First-principles data

According to PBEsol, TeSeO4 [Ima2, No. 46] has a m_e* of 0.46 mₑ.
According to BEEF-vdW, CaBiS2Cl [C2/m, No. 12] has a m_e* of 0.41 mₑ.
At the PBEsol level, MgHg2SSe2 [Cmc21, No. 36] shows a m_e* of 0.05 mₑ.
At the LDA level, a 2D form of ordered GaSe0.5S0.5 [R3m, No. 160] (3 layers) shows a m_e* of 0.40 mₑ.
At the PBEsol level, CoAsO4 [Imma, No. 74] shows a m_e* of 1.07 mₑ.
At the PBEsol level, Ba2Ag2Cu2Se3S [Cm] (remark: doubtful) shows a m_e* of 0.46 mₑ.
At the LDA level, ordered GaSe0.75S0.25 [C2/m, No. 12] shows a m_e* of 0.13 mₑ.
At the LDA+U level, Ca2Ti3PbO10 [P-1, No. 2] shows a m_e* of 1.14 mₑ.
At the r2SCAN level, Cs2K2TeSe [Imma, No. 74] shows a m_e* of 0.29 mₑ.
According to HISS+SOC, a 2D form of ordered HfS1.5Se0.5 [Pm, No. 6] (3 layers) has a m_e* of 0.42 mₑ.
At the vdW-DF3-opt2 level, Sc2AlB3N6 [P31m, No. 157] shows a m_e* of 1.22 mₑ.
At the rVV10 level, HfZr2TiS8 [Pm] (remark: doubtful) shows a m_e* of 0.78 mₑ.
According to PBEsol, Ca3MgS3O [Amm2, No. 38] has a m_e* of 0.49 mₑ.
According to rVV10, AlAsSiS [P3m1, No. 156] has a m_e* of 0.50 mₑ.
At the r2SCAN level, Sr4SiGeO8 [Pc, No. 7] shows a m_e* of 0.44 mₑ.
At the r2SCAN level, Cs2AgCuO4 [Amm2, No. 38] (remark: doubtful) shows a m_e* of 2.16 mₑ.
According to r2SCAN, Ag3La2GaO6 [C2/m, No. 12] has a m_e* of 0.63 mₑ.
According to OFR2, Al2In2AsSb3 [C2, No. 5] has a m_e* of 0.06 mₑ.
At the r2SCAN+D3(BJ)-ATM level, a 2D form of scandium oxybromide [Pmmn, No. 59] (1 layer) shows a m_e* of 1.11 mₑ.
At the LDA (VWN) level, a 2D form of MgBrAt [C2/m, No. 12] (1 layer) shows a m_e* of 0.24 mₑ.
According to r2SCAN, Ca4Cu3AgTe4F4 [I-42m] has a m_e* of 0.27 mₑ.
At the PBEsol level, LiCuAl2Se4 [I-42m, No. 121] shows a m_e* of 0.18 mₑ.
At the LDA level, TaCl3Br [C2/m, No. 12] (remark: doubtful: it relaxed to a cell whose proportions differ from the given one's by over 8%) shows a m_e* of 1.23 mₑ.
At the PBEsol level, MgZn4S4Se [Imm2, No. 44] shows a m_e* of 0.17 mₑ.